Relaxed structures from a DFT study of atomic Cl adsorbed on Ni/Si-terminated NiSi(111) precovered with 1.9 dmap per nm²

They can include metastable forms and reference structures, such as a clean host or a free molecule. Learned potentials proposed many of the starting structures, and made any amorphous part.

A slab (C15ClH36N3Ni56O3Si64), relaxed in rev-vdW-DF2 with the first 68 atoms held:
178
Lattice="12.7812 0 0 -2.3901 12.0786 0 0 0 25" pbc="T T F"
Si 12.391 1.375 6
Si 5.402 4.395 6
Si 11.195 7.415 6
Si 4.207 10.434 6
Ni 7.761 0.351 6.214
Ni 0.773 3.371 6.214
Ni 6.566 6.391 6.214
Ni -0.422 9.41 6.214
Si 2.795 2.331 6.349
Si 8.588 5.351 6.349
Si 1.6 8.37 6.349
Si 7.393 11.39 6.349
Si 8.068 2.721 6.425
Si 1.08 5.741 6.425
Si 6.873 8.76 6.425
Si -0.115 11.78 6.425
Ni 10.09 1.681 6.56
Ni 3.102 4.701 6.56
Ni 8.895 7.721 6.56
Ni 1.907 10.74 6.56
Si 5.46 0.657 6.774
Si 11.253 3.677 6.774
Si 4.265 6.697 6.774
Si 10.058 9.716 6.774
Ni 4.741 2.824 7.511
Ni 10.534 5.844 7.511
Ni 3.546 8.863 7.511
Ni 9.339 11.883 7.511
Ni 1.213 1.257 7.78
Ni 7.007 4.277 7.78
Ni 0.018 7.296 7.78
Ni 5.811 10.316 7.78
Si 7.483 0.404 8.517
Si 0.494 3.424 8.517
Si 6.288 6.443 8.517
Si -0.701 9.463 8.517
Ni 8.646 2.4 8.731
Ni 1.658 5.42 8.731
Ni 7.451 8.439 8.731
Ni 0.463 11.459 8.731
Si 10.668 1.36 8.866
Si 3.16 1.75 8.942
Si 3.68 4.379 8.866
Si 8.953 4.77 8.942
Si 9.473 7.399 8.866
Si 1.965 7.789 8.942
Si 2.485 10.419 8.866
Si 7.758 10.809 8.942
Ni 5.182 0.71 9.077
Ni 10.975 3.73 9.077
Ni 3.987 6.749 9.077
Ni 9.78 9.769 9.077
Si 6.345 2.706 9.291
Si -0.643 5.725 9.291
Si 5.15 8.745 9.291
Si -1.838 11.765 9.291
Ni -0.167 1.853 10.028
Ni 5.627 4.873 10.028
Ni -1.362 7.892 10.028
Ni 4.432 10.912 10.028
Ni 9.087 0.286 10.296
Ni 2.099 3.305 10.296
Ni 7.892 6.325 10.296
Ni 0.903 9.345 10.296
Si 8.368 2.453 11.033
Si 1.38 5.472 11.033
Si 7.173 8.492 11.033
Si 0.185 11.512 11.033
Ni 9.523 4.469 11.245
Ni 2.54 7.485 11.247
Ni 3.734 1.45 11.254
Ni 8.329 10.504 11.254
Si 5.769 0.379 11.416
Si 11.024 0.796 11.447
Si 11.544 3.394 11.431
Si 4.033 3.832 11.436
Si 4.561 6.422 11.432
Si 9.834 6.837 11.444
Si 10.353 9.431 11.424
Ni -0.937 5.746 11.544
Si 2.845 9.852 11.476
Ni -2.137 11.784 11.542
Ni 6.058 2.748 11.575
Ni 4.858 8.774 11.569
Si 1.439 1.713 11.746
Si 0.252 7.749 11.747
Si 7.238 4.741 11.76
Si 6.036 10.772 11.759
Ni 7.726 0.905 12.59
Ni -0.557 9.977 12.715
Ni 0.625 3.948 12.754
Ni 6.417 6.926 12.751
Ni 9.95 2.322 12.876
Ni 2.978 5.374 12.874
Ni 8.76 8.369 12.85
Ni 1.757 11.406 12.862
Si 3.36 1.366 13.62
Ni 4.532 3.423 13.623
Si 9.167 4.382 13.613
Ni 10.335 6.459 13.648
Si 2.209 7.428 13.623
Si 7.993 10.392 13.627
Ni 11.558 0.412 13.652
Ni 3.356 9.524 13.714
Si -0.389 5.609 13.843
Si -1.555 11.638 13.83
Ni 1.062 1.735 13.924
Si 6.477 2.363 13.927
Ni 6.848 4.606 13.932
Ni -0.123 7.773 13.924
Si 5.393 8.57 13.898
Ni 5.665 10.77 13.953
Si 3.723 11.924 13.953
Si 11.819 2.727 14.084
Si 10.612 8.759 14.129
Si 2.383 3.605 14.237
Si 4.844 5.679 14.204
Si 9.39 0.528 14.257
Si 8.136 6.595 14.253
Si 1.153 9.642 14.252
O 11.606 3.291 15.689
O 10.422 9.302 15.737
H 9.553 3.154 15.812
O 4.461 6.085 15.814
H 3.746 0.005 16.125
H 4.389 3.26 16.224
H 1.957 5.914 16.205
N 2.367 3.845 16.32
Cl 7.973 7.17 16.307
N 1.025 10.002 16.332
H -0.795 11.068 16.35
N 9.383 0.673 16.392
H 0.519 4.856 16.391
H -0.795 8.105 16.362
H 2.828 11.103 16.362
H 7.284 0.497 16.49
H 7.88 2.176 16.543
H 0.741 2.492 16.494
C 10.446 3.004 16.458
H 6.422 10.711 16.54
H 8.185 10.993 16.53
H 11.425 1.077 16.587
H 2.717 8.767 16.631
H 2.366 1.754 16.668
C 1.556 5.026 16.708
C -1.353 9.006 16.701
C 1.783 11.232 16.673
H 1.151 7.93 16.782
C 8.07 1.152 16.892
C 10.482 1.535 16.924
C 1.746 2.627 16.91
C 3.769 3.918 16.857
H 6.458 4.545 16.886
C -0.372 10.185 16.858
C 7.222 11.371 16.904
C 4.423 5.293 16.994
C 1.69 8.857 17.011
H 10.355 5.024 17.204
C 10.379 4 17.606
C 5.804 5.062 17.607
H 3.829 5.888 17.715
H 1.586 5.156 17.805
H 1.73 11.405 17.762
H 3.741 3.494 17.877
H 6.272 6.018 17.858
H 10.04 7.865 17.9
H -0.258 10.43 17.931
H 8.063 1.122 17.996
H 10.434 1.473 18.028
H 1.689 2.753 18.006
C 10.746 8.695 18.029
H 7.227 11.396 18.008
H 1.695 9.034 18.101
H 9.468 3.843 18.206
H 11.256 3.893 18.266
H 10.184 9.575 18.384
H 5.722 4.453 18.522
H -1.289 8.424 18.793

A slab (C15ClH36N3Ni56O3Si64), relaxed in rev-vdW-DF2 with the first 68 atoms held:
178
Lattice="12.7812 0 0 -2.3901 12.0786 0 0 0 25" pbc="T T F"
Si 12.391 1.375 6
Si 5.402 4.395 6
Si 11.195 7.415 6
Si 4.207 10.434 6
Ni 7.761 0.351 6.214
Ni 0.773 3.371 6.214
Ni 6.566 6.391 6.214
Ni -0.422 9.41 6.214
Si 2.795 2.331 6.349
Si 8.588 5.351 6.349
Si 1.6 8.37 6.349
Si 7.393 11.39 6.349
Si 8.068 2.721 6.425
Si 1.08 5.741 6.425
Si 6.873 8.76 6.425
Si -0.115 11.78 6.425
Ni 10.09 1.681 6.56
Ni 3.102 4.701 6.56
Ni 8.895 7.721 6.56
Ni 1.907 10.74 6.56
Si 5.46 0.657 6.774
Si 11.253 3.677 6.774
Si 4.265 6.697 6.774
Si 10.058 9.716 6.774
Ni 4.741 2.824 7.511
Ni 10.534 5.844 7.511
Ni 3.546 8.863 7.511
Ni 9.339 11.883 7.511
Ni 1.213 1.257 7.78
Ni 7.007 4.277 7.78
Ni 0.018 7.296 7.78
Ni 5.811 10.316 7.78
Si 7.483 0.404 8.517
Si 0.494 3.424 8.517
Si 6.288 6.443 8.517
Si -0.701 9.463 8.517
Ni 8.646 2.4 8.731
Ni 1.658 5.42 8.731
Ni 7.451 8.439 8.731
Ni 0.463 11.459 8.731
Si 10.668 1.36 8.866
Si 3.16 1.75 8.942
Si 3.68 4.379 8.866
Si 8.953 4.77 8.942
Si 9.473 7.399 8.866
Si 1.965 7.789 8.942
Si 2.485 10.419 8.866
Si 7.758 10.809 8.942
Ni 5.182 0.71 9.077
Ni 10.975 3.73 9.077
Ni 3.987 6.749 9.077
Ni 9.78 9.769 9.077
Si 6.345 2.706 9.291
Si -0.643 5.725 9.291
Si 5.15 8.745 9.291
Si -1.838 11.765 9.291
Ni -0.167 1.853 10.028
Ni 5.627 4.873 10.028
Ni -1.362 7.892 10.028
Ni 4.432 10.912 10.028
Ni 9.087 0.286 10.296
Ni 2.099 3.305 10.296
Ni 7.892 6.325 10.296
Ni 0.903 9.345 10.296
Si 8.368 2.453 11.033
Si 1.38 5.472 11.033
Si 7.173 8.492 11.033
Si 0.185 11.512 11.033
Ni 9.523 4.469 11.246
Ni 2.54 7.484 11.247
Ni 3.735 1.45 11.255
Ni 8.329 10.504 11.255
Si 5.768 0.377 11.416
Si 11.024 0.796 11.447
Si 11.543 3.393 11.431
Si 4.033 3.83 11.435
Si 4.56 6.42 11.432
Si 9.834 6.836 11.444
Si 10.352 9.43 11.425
Ni -0.937 5.746 11.545
Si 2.846 9.851 11.475
Ni -2.137 11.783 11.543
Ni 6.059 2.747 11.574
Ni 4.858 8.773 11.569
Si 1.439 1.712 11.744
Si 0.253 7.748 11.745
Si 7.238 4.741 11.76
Si 6.036 10.772 11.758
Ni 7.725 0.904 12.59
Ni -0.557 9.975 12.714
Ni 0.625 3.945 12.754
Ni 6.416 6.924 12.752
Ni 9.95 2.321 12.877
Ni 2.977 5.369 12.874
Ni 8.76 8.367 12.851
Ni 1.757 11.402 12.864
Si 3.36 1.361 13.621
Ni 4.533 3.42 13.621
Si 9.166 4.379 13.614
Ni 10.334 6.457 13.648
Si 2.208 7.422 13.621
Si 7.992 10.389 13.628
Ni 11.556 0.408 13.652
Ni 3.356 9.52 13.712
Si -0.392 5.604 13.845
Si -1.557 11.633 13.83
Ni 1.06 1.73 13.921
Si 6.477 2.361 13.925
Ni 6.847 4.604 13.932
Ni -0.126 7.767 13.921
Si 5.393 8.568 13.898
Ni 5.663 10.768 13.952
Si 3.722 11.922 13.953
Si 11.82 2.723 14.085
Si 10.612 8.756 14.129
Si 2.385 3.598 14.235
Si 4.842 5.676 14.204
Si 9.388 0.527 14.257
Si 8.135 6.592 14.252
Si 1.154 9.633 14.251
O 11.612 3.28 15.693
O 10.422 9.304 15.736
H 9.558 3.158 15.816
O 4.454 6.085 15.812
H 1.392 12.052 16.143
H 4.401 3.263 16.222
H 1.934 5.887 16.211
N 2.372 3.825 16.318
Cl 7.976 7.158 16.308
N 1.03 9.973 16.331
N 9.371 0.676 16.389
H 0.511 4.809 16.396
H -0.812 8.093 16.373
H 2.849 11.047 16.368
H -0.779 11.059 16.351
H 7.271 0.517 16.484
H 7.88 2.19 16.535
H 0.767 2.444 16.48
C 10.45 3 16.461
H 6.393 10.718 16.538
H 8.159 10.986 16.535
H 11.417 1.066 16.586
H 2.707 8.715 16.624
H 2.403 1.732 16.658
C 1.546 4.992 16.712
C -1.359 9.002 16.704
C 1.806 11.189 16.682
H 1.13 7.896 16.761
C 8.062 1.166 16.885
C 10.476 1.529 16.923
C 1.768 2.594 16.901
C 3.772 3.913 16.856
H 6.453 4.564 16.915
C -0.365 10.172 16.858
C 7.197 11.373 16.904
C 4.41 5.296 16.995
C 1.679 8.814 17.002
H 10.376 5.017 17.215
C 10.391 3.992 17.614
C 5.786 5.084 17.623
H 3.802 5.887 17.707
H 1.576 5.119 17.81
H 1.758 11.354 17.773
H 3.748 3.489 17.875
H 6.244 6.048 17.867
H 10.015 7.89 17.907
H -0.246 10.415 17.931
H 8.052 1.138 17.99
H 10.427 1.464 18.027
H 1.705 2.715 17.997
C 10.732 8.71 18.032
H 7.199 11.399 18.008
H 1.682 8.979 18.093
H 9.479 3.84 18.212
H 11.267 3.875 18.274
H 10.182 9.6 18.381
H 5.7 4.486 18.545
H -1.309 8.433 18.8

A slab (C15ClH36N3Ni56O3Si64), relaxed in rev-vdW-DF2 with the first 68 atoms held:
178
Lattice="12.7812 0 0 -2.3901 12.0786 0 0 0 25" pbc="T T F"
Si 12.391 1.375 6
Si 5.402 4.395 6
Si 11.195 7.415 6
Si 4.207 10.434 6
Ni 7.761 0.351 6.214
Ni 0.773 3.371 6.214
Ni 6.566 6.391 6.214
Ni -0.422 9.41 6.214
Si 2.795 2.331 6.349
Si 8.588 5.351 6.349
Si 1.6 8.37 6.349
Si 7.393 11.39 6.349
Si 8.068 2.721 6.425
Si 1.08 5.741 6.425
Si 6.873 8.76 6.425
Si -0.115 11.78 6.425
Ni 10.09 1.681 6.56
Ni 3.102 4.701 6.56
Ni 8.895 7.721 6.56
Ni 1.907 10.74 6.56
Si 5.46 0.657 6.774
Si 11.253 3.677 6.774
Si 4.265 6.697 6.774
Si 10.058 9.716 6.774
Ni 4.741 2.824 7.511
Ni 10.534 5.844 7.511
Ni 3.546 8.863 7.511
Ni 9.339 11.883 7.511
Ni 1.213 1.257 7.78
Ni 7.007 4.277 7.78
Ni 0.018 7.296 7.78
Ni 5.811 10.316 7.78
Si 7.483 0.404 8.517
Si 0.494 3.424 8.517
Si 6.288 6.443 8.517
Si -0.701 9.463 8.517
Ni 8.646 2.4 8.731
Ni 1.658 5.42 8.731
Ni 7.451 8.439 8.731
Ni 0.463 11.459 8.731
Si 10.668 1.36 8.866
Si 3.16 1.75 8.942
Si 3.68 4.379 8.866
Si 8.953 4.77 8.942
Si 9.473 7.399 8.866
Si 1.965 7.789 8.942
Si 2.485 10.419 8.866
Si 7.758 10.809 8.942
Ni 5.182 0.71 9.077
Ni 10.975 3.73 9.077
Ni 3.987 6.749 9.077
Ni 9.78 9.769 9.077
Si 6.345 2.706 9.291
Si -0.643 5.725 9.291
Si 5.15 8.745 9.291
Si -1.838 11.765 9.291
Ni -0.167 1.853 10.028
Ni 5.627 4.873 10.028
Ni -1.362 7.892 10.028
Ni 4.432 10.912 10.028
Ni 9.087 0.286 10.296
Ni 2.099 3.305 10.296
Ni 7.892 6.325 10.296
Ni 0.903 9.345 10.296
Si 8.368 2.453 11.033
Si 1.38 5.472 11.033
Si 7.173 8.492 11.033
Si 0.185 11.512 11.033
Ni 9.526 4.472 11.247
Ni 2.552 7.485 11.247
Ni 8.32 10.508 11.247
Ni 3.733 1.442 11.254
Si 5.758 0.37 11.439
Si 11.564 3.402 11.413
Si 4.045 3.81 11.444
Si 4.571 6.41 11.439
Si 9.822 6.847 11.442
Si 10.346 9.441 11.426
Si 2.856 9.854 11.439
Si 11.026 0.794 11.457
Ni -2.139 11.785 11.532
Ni 6.058 2.722 11.562
Ni -0.931 5.772 11.581
Ni 4.865 8.759 11.55
Si 0.271 7.748 11.735
Si 1.429 1.713 11.75
Si 7.229 4.739 11.758
Si 6.03 10.781 11.78
Ni 0.715 3.932 12.6
Ni 7.62 0.925 12.747
Ni -0.539 9.947 12.734
Ni 9.943 2.352 12.817
Ni 6.426 6.959 12.779
Ni 2.97 5.329 12.876
Ni 8.749 8.392 12.873
Ni 1.768 11.365 12.861
Si 3.379 1.335 13.603
Si 9.168 4.382 13.618
Ni 10.318 6.462 13.644
Si 2.209 7.366 13.622
Ni 3.379 9.457 13.641
Si 7.979 10.475 13.622
Ni 11.556 0.463 13.666
Ni 4.564 3.412 13.653
Si 5.47 8.662 13.85
Si -1.544 11.652 13.797
Ni 1.046 1.751 13.941
Si 6.616 2.551 13.9
Ni 6.871 4.737 13.947
Si -0.55 5.369 13.944
Ni -0.115 7.603 13.9
Si 11.859 2.86 14
Si 10.693 8.737 14.025
Ni 5.672 10.836 13.976
Si 4.835 5.707 14.098
Si 2.387 3.56 14.243
Si 1.196 9.551 14.221
Si 3.604 11.752 14.182
Si 9.366 0.657 14.293
Si 8.178 6.623 14.287
O 10.556 9.368 15.613
O 4.631 6.198 15.722
O 5.527 0.115 15.764
H 8.522 9.308 15.831
H 2.61 6.228 16.059
H 0.694 11.888 16.118
H 3.231 9.381 16.198
Cl 9.375 1.328 16.348
N 1.18 9.851 16.299
N 2.324 3.678 16.368
N 8.23 6.868 16.407
H 10.313 7.12 16.435
C 9.432 9.107 16.435
H -0.705 10.788 16.351
H 1.616 1.685 16.462
H 3.402 1.87 16.534
H 0.218 3.6 16.506
H 4.395 3.938 16.547
H 0.885 5.25 16.467
H -0.387 8.441 16.509
H 6.898 8.528 16.541
H 7.45 4.905 16.617
H 9.232 5.003 16.587
C 3.545 5.922 16.579
H 6.142 6.927 16.668
H 1.264 7.772 16.694
C 0.325 11.009 16.655
C 2.578 10.009 16.831
H 5.224 10.739 16.817
C 2.441 2.286 16.871
C 1.04 4.238 16.862
C 3.483 4.426 16.927
C 9.432 7.625 16.862
C 0.612 8.624 16.921
C 8.318 5.489 16.957
C 7.014 7.518 16.955
C 3.165 11.416 16.953
H 9.449 11.111 17.229
C 4.572 11.275 17.528
H 3.927 7.79 17.614
C 9.451 10.078 17.606
H 7.4 0.187 17.695
H 0.359 11.177 17.747
H 2.555 11.987 17.681
C 3.723 6.741 17.856
H 2.574 9.596 17.855
H 2.401 2.297 17.975
H 1.048 4.255 17.967
H 3.445 4.293 18.025
H 9.469 7.536 17.965
H 0.554 8.771 18.015
H 8.337 5.54 18.06
H 7.101 7.576 18.056
H 8.559 9.94 18.237
H 10.346 9.922 18.231
H 4.569 6.351 18.445
H 2.819 6.684 18.481
H 4.553 10.726 18.484

A slab (C15ClH36N3Ni56O3Si64), relaxed in rev-vdW-DF2 with the first 68 atoms held:
178
Lattice="12.7812 0 0 -2.3901 12.0786 0 0 0 25" pbc="T T F"
Si 12.391 1.375 6
Si 5.402 4.395 6
Si 11.195 7.415 6
Si 4.207 10.434 6
Ni 7.761 0.351 6.214
Ni 0.773 3.371 6.214
Ni 6.566 6.391 6.214
Ni -0.422 9.41 6.214
Si 2.795 2.331 6.349
Si 8.588 5.351 6.349
Si 1.6 8.37 6.349
Si 7.393 11.39 6.349
Si 8.068 2.721 6.425
Si 1.08 5.741 6.425
Si 6.873 8.76 6.425
Si -0.115 11.78 6.425
Ni 10.09 1.681 6.56
Ni 3.102 4.701 6.56
Ni 8.895 7.721 6.56
Ni 1.907 10.74 6.56
Si 5.46 0.657 6.774
Si 11.253 3.677 6.774
Si 4.265 6.697 6.774
Si 10.058 9.716 6.774
Ni 4.741 2.824 7.511
Ni 10.534 5.844 7.511
Ni 3.546 8.863 7.511
Ni 9.339 11.883 7.511
Ni 1.213 1.257 7.78
Ni 7.007 4.277 7.78
Ni 0.018 7.296 7.78
Ni 5.811 10.316 7.78
Si 7.483 0.404 8.517
Si 0.494 3.424 8.517
Si 6.288 6.443 8.517
Si -0.701 9.463 8.517
Ni 8.646 2.4 8.731
Ni 1.658 5.42 8.731
Ni 7.451 8.439 8.731
Ni 0.463 11.459 8.731
Si 10.668 1.36 8.866
Si 3.16 1.75 8.942
Si 3.68 4.379 8.866
Si 8.953 4.77 8.942
Si 9.473 7.399 8.866
Si 1.965 7.789 8.942
Si 2.485 10.419 8.866
Si 7.758 10.809 8.942
Ni 5.182 0.71 9.077
Ni 10.975 3.73 9.077
Ni 3.987 6.749 9.077
Ni 9.78 9.769 9.077
Si 6.345 2.706 9.291
Si -0.643 5.725 9.291
Si 5.15 8.745 9.291
Si -1.838 11.765 9.291
Ni -0.167 1.853 10.028
Ni 5.627 4.873 10.028
Ni -1.362 7.892 10.028
Ni 4.432 10.912 10.028
Ni 9.087 0.286 10.296
Ni 2.099 3.305 10.296
Ni 7.892 6.325 10.296
Ni 0.903 9.345 10.296
Si 8.368 2.453 11.033
Si 1.38 5.472 11.033
Si 7.173 8.492 11.033
Si 0.185 11.512 11.033
Ni 9.525 4.473 11.248
Ni 2.551 7.485 11.247
Ni 8.32 10.509 11.247
Ni 3.733 1.442 11.253
Si 5.758 0.37 11.44
Si 11.563 3.402 11.414
Si 4.045 3.81 11.444
Si 4.571 6.41 11.439
Si 9.822 6.848 11.443
Si 10.346 9.442 11.426
Si 2.855 9.854 11.439
Si 11.025 0.794 11.457
Ni 4.864 8.759 11.55
Ni -2.14 11.786 11.532
Ni 6.058 2.722 11.562
Ni -0.931 5.772 11.582
Si 1.429 1.713 11.75
Si 0.271 7.748 11.734
Si 7.228 4.74 11.759
Si 6.03 10.782 11.78
Ni 0.715 3.932 12.6
Ni 7.619 0.925 12.748
Ni -0.538 9.946 12.734
Ni 9.942 2.353 12.818
Ni 6.425 6.96 12.778
Ni 2.969 5.328 12.876
Ni 8.749 8.393 12.873
Ni 1.768 11.365 12.861
Si 3.378 1.335 13.603
Si 9.166 4.383 13.621
Ni 10.315 6.463 13.647
Si 2.21 7.366 13.622
Ni 3.379 9.458 13.641
Si 7.978 10.475 13.622
Ni 11.556 0.463 13.666
Ni 4.563 3.412 13.653
Si 5.468 8.663 13.847
Si -1.545 11.651 13.796
Ni 1.045 1.75 13.94
Si 6.617 2.554 13.899
Ni 6.87 4.739 13.948
Si -0.553 5.368 13.945
Ni -0.115 7.602 13.9
Si 11.858 2.86 13.999
Si 10.694 8.737 14.026
Ni 5.671 10.836 13.976
Si 4.833 5.707 14.099
Si 2.386 3.559 14.242
Si 1.196 9.55 14.222
Si 3.604 11.754 14.183
Si 9.365 0.657 14.293
Si 8.175 6.629 14.287
O 10.561 9.367 15.614
O 4.63 6.193 15.724
O 5.527 0.12 15.764
H 8.527 9.33 15.831
H 2.607 6.222 16.055
H 0.687 11.887 16.117
H 3.234 9.39 16.201
Cl 9.377 1.324 16.349
N 1.18 9.852 16.3
N 2.32 3.675 16.368
N 8.209 6.893 16.404
H 10.295 7.123 16.446
C 9.435 9.119 16.436
H -0.707 10.783 16.352
H 1.613 1.681 16.46
H 3.399 1.867 16.533
H 0.215 3.597 16.502
H 4.391 3.934 16.549
H 0.881 5.246 16.47
H -0.382 8.436 16.507
H 6.896 8.57 16.517
H 7.401 4.942 16.621
H 9.185 5.016 16.607
C 3.541 5.918 16.578
H 6.119 6.979 16.65
H 1.271 7.774 16.697
C 0.322 11.007 16.655
C 2.578 10.015 16.833
H 5.22 10.753 16.832
C 2.438 2.282 16.87
C 1.035 4.233 16.862
C 3.478 4.423 16.928
C 6.996 7.562 16.939
C 9.416 7.638 16.866
C 0.615 8.623 16.922
C 8.274 5.516 16.965
C 3.159 11.425 16.955
H 9.476 11.124 17.227
C 4.564 11.29 17.538
H 3.914 7.789 17.613
C 9.463 10.091 17.606
H 7.388 0.203 17.703
H 0.355 11.177 17.747
H 2.543 11.995 17.677
C 3.715 6.739 17.855
H 2.574 9.603 17.858
H 2.397 2.292 17.974
H 1.041 4.247 17.967
H 3.44 4.291 18.026
H 7.076 7.626 18.04
H 9.444 7.551 17.969
H 0.555 8.771 18.016
H 8.284 5.575 18.067
H 10.355 9.925 18.233
H 8.569 9.966 18.235
H 4.563 6.354 18.443
H 2.812 6.677 18.481
H 4.541 10.743 18.496

A slab (C15H36N3Ni56O3Si64), relaxed in rev-vdW-DF2 with the first 68 atoms held:
177
Lattice="12.7812 0 0 -2.3901 12.0786 0 0 0 25" pbc="T T F"
Si 12.391 1.375 6
Si 5.402 4.395 6
Si 11.195 7.415 6
Si 4.207 10.434 6
Ni 7.761 0.351 6.214
Ni 0.773 3.371 6.214
Ni 6.566 6.391 6.214
Ni -0.422 9.41 6.214
Si 2.795 2.331 6.349
Si 8.588 5.351 6.349
Si 1.6 8.37 6.349
Si 7.393 11.39 6.349
Si 8.068 2.721 6.425
Si 1.08 5.741 6.425
Si 6.873 8.76 6.425
Si -0.115 11.78 6.425
Ni 10.09 1.681 6.56
Ni 3.102 4.701 6.56
Ni 8.895 7.721 6.56
Ni 1.907 10.74 6.56
Si 5.46 0.657 6.774
Si 11.253 3.677 6.774
Si 4.265 6.697 6.774
Si 10.058 9.716 6.774
Ni 4.741 2.824 7.511
Ni 10.534 5.844 7.511
Ni 3.546 8.863 7.511
Ni 9.339 11.883 7.511
Ni 1.213 1.257 7.78
Ni 7.007 4.277 7.78
Ni 0.018 7.296 7.78
Ni 5.811 10.316 7.78
Si 7.483 0.404 8.517
Si 0.494 3.424 8.517
Si 6.288 6.443 8.517
Si -0.701 9.463 8.517
Ni 8.646 2.4 8.731
Ni 1.658 5.42 8.731
Ni 7.451 8.439 8.731
Ni 0.463 11.459 8.731
Si 10.668 1.36 8.866
Si 3.16 1.75 8.942
Si 3.68 4.379 8.866
Si 8.953 4.77 8.942
Si 9.473 7.399 8.866
Si 1.965 7.789 8.942
Si 2.485 10.419 8.866
Si 7.758 10.809 8.942
Ni 5.182 0.71 9.077
Ni 10.975 3.73 9.077
Ni 3.987 6.749 9.077
Ni 9.78 9.769 9.077
Si 6.345 2.706 9.291
Si -0.643 5.725 9.291
Si 5.15 8.745 9.291
Si -1.838 11.765 9.291
Ni -0.167 1.853 10.028
Ni 5.627 4.873 10.028
Ni -1.362 7.892 10.028
Ni 4.432 10.912 10.028
Ni 9.087 0.286 10.296
Ni 2.099 3.305 10.296
Ni 7.892 6.325 10.296
Ni 0.903 9.345 10.296
Si 8.368 2.453 11.033
Si 1.38 5.472 11.033
Si 7.173 8.492 11.033
Si 0.185 11.512 11.033
Ni 9.532 4.438 11.198
Ni 2.535 7.49 11.24
Ni 3.735 1.452 11.255
Ni 8.327 10.507 11.254
Si 5.769 0.38 11.419
Si 11.028 0.796 11.446
Si 11.56 3.395 11.426
Si 4.035 3.829 11.428
Si 4.557 6.431 11.412
Si 10.34 9.422 11.428
Ni -0.938 5.749 11.544
Si 9.821 6.816 11.486
Si 2.839 9.858 11.48
Ni -2.135 11.779 11.546
Ni 6.065 2.752 11.573
Ni 4.849 8.786 11.557
Si 0.248 7.751 11.747
Si 1.436 1.717 11.759
Si 7.248 4.754 11.78
Si 6.037 10.777 11.764
Ni 7.726 0.912 12.59
Ni 6.43 6.935 12.696
Ni -0.569 9.984 12.723
Ni 0.634 3.959 12.763
Ni 9.965 2.329 12.873
Ni 2.979 5.38 12.852
Ni 8.739 8.352 12.882
Ni 1.758 11.413 12.866
Si 3.377 1.384 13.623
Ni 4.547 3.441 13.613
Si 9.214 4.394 13.565
Si 2.204 7.434 13.613
Si 8.002 10.405 13.628
Ni 11.566 0.426 13.656
Ni 10.336 6.475 13.704
Ni 3.36 9.528 13.721
Si -1.54 11.663 13.835
Ni 1.088 1.76 13.949
Si 6.483 2.372 13.93
Si -0.395 5.615 13.853
Ni -0.127 7.78 13.924
Si 5.421 8.588 13.863
Ni 6.871 4.614 13.96
Ni 5.668 10.788 13.959
Si 3.721 11.938 13.969
Si 11.837 2.74 14.088
Si 4.869 5.709 14.132
Si 10.6 8.767 14.124
Si 9.395 0.544 14.254
Si 2.411 3.633 14.251
Si 8.123 6.528 14.314
Si 1.149 9.647 14.252
O 11.635 3.3 15.698
O 4.451 6.188 15.716
O 10.388 9.265 15.747
H 9.577 3.188 15.801
H 3.654 0.007 16.128
H 4.5 3.384 16.23
H 2.023 5.997 16.201
H -0.795 8.081 16.309
N 9.377 0.714 16.4
N 2.471 3.941 16.355
H 0.607 4.919 16.42
N 0.984 10.001 16.351
H -0.856 11.033 16.4
H 2.759 11.147 16.377
H 7.276 0.558 16.488
H 7.888 2.231 16.531
C 10.463 3.034 16.455
H 11.423 1.101 16.603
H 0.865 2.573 16.573
H 2.7 8.795 16.627
H 6.394 10.762 16.552
H 8.161 11.027 16.554
H 2.5 1.855 16.73
C 1.644 5.113 16.727
C -1.373 8.953 16.69
C 1.71 11.251 16.685
H 6.546 4.684 16.753
H 1.148 7.938 16.812
C 8.067 1.208 16.889
C 10.481 1.568 16.932
C 3.886 4.051 16.861
C 4.517 5.447 16.924
C -0.416 10.146 16.884
C 7.199 11.415 16.92
C 1.877 2.725 16.972
C 1.677 8.873 17.026
H 10.398 5.058 17.181
C 5.95 5.307 17.439
H 6.425 6.298 17.479
C 10.398 4.039 17.596
H 3.947 6.051 17.657
H 1.678 5.267 17.821
H 10.03 7.727 17.804
H 1.652 11.434 17.773
H 3.892 3.659 17.895
H 8.052 1.187 17.994
H 10.428 1.514 18.037
C 10.725 8.557 17.994
H -0.305 10.365 17.964
H 7.197 11.443 18.024
H 1.837 2.862 18.068
H 1.7 9.056 18.115
H 9.479 3.901 18.188
H 11.267 3.926 18.265
H 5.966 4.861 18.447
H 10.148 9.405 18.398
H -1.318 8.243 18.749
